Simulation summary

We ran GGA-PBE on In2BP2As (I-4m2) and found that its calculated band gap is 0.00 eV.